Computed values

At the r2SCAN with HSE06 band edges level, a Mg substitutional on Li in trilithium borate (Li$_{3}$BO$_{3}$) (No. 14) (site 4e at 0.41 0.57 0.87, in the growth that favours it most) (remark: further charges may be stable) shows an E$_{form}$ at the VBM (q = +1) of -3.31 eV.
According to r2SCAN with HSE06 band edges, a Ti substitutional on Ta in CaTa$_{2}$O(P$_{4}$O$_{13}$)(P$_{2}$O$_{7}$) (No. 12) (site 4g at 0 0.24 0, in the growth that favours it most) (remark: further charges may be stable) has an E$_{form}$ at the VBM (q = 0) of 1.97 eV, an E$_{form}$ at the VBM (q = -1) of 3.76 eV and an E$_{form}$ at the VBM (q = -2) of 8.68 eV.
According to r2SCAN with HSE06 band edges, a N substitutional on Se in AgCuCdSiSe$_{4}$ (No. 82) (in the growth that favours it most) (remark: further charges may be stable) has an E$_{form}$ at the VBM (q = 0) of 3.28 eV and an E$_{form}$ at the VBM (q = -1) of 3.67 eV.
At the r2SCAN with HSE06 band edges level, a N substitutional on S in Zn$_{3}$SeS$_{2}$ (No. 9) (site 4a at 0.39 0.25 0.63, in the growth that favours it most) shows an E$_{form}$ at the VBM (q = +1) of 3.31 eV, an E$_{form}$ at the VBM (q = 0) of 2.88 eV and an E$_{form}$ at the VBM (q = -1) of 2.98 eV.
According to r2SCAN with HSE06 band edges, Na on the Pt site in Na$_{2}$PtSe$_{2}$ (No. 36) (in the growth that favours it most) (remark: further charges may be stable) has an E$_{form}$ at the VBM (q = -1) of 1.59 eV.
According to r2SCAN with HSE06 band edges, a Li interstitial defect in α-anhydrous zinc sulfate (in the growth that favours it most) (remark: further charges may be stable; By its imaginary polar vibration the perfect crystal would distort at 0 K, and these numbers are for the undistorted form) has an E$_{form}$ at the VBM (q = +1) of -2.64 eV.
At the r2SCAN with HSE06 band edges level, F on O's site in LaSbO4 (P21/c) (site 4e at 0.09 0.12 0.33, in the growth that favours it most) shows an E$_{form}$ at the VBM (q = +1) of -2.28 eV, an E$_{form}$ at the VBM (q = 0) of 1.71 eV and an E$_{form}$ at the VBM (q = -1) of 4.89 eV.
According to r2SCAN with HSE06 band edges, a native Al interstitial in CuAu-ordered Ga$_{0.5}$Al$_{0.5}$N (in the growth that favours it most) (remark: further charges may be stable) has an E$_{form}$ at the VBM (q = +3) of -0.67 eV.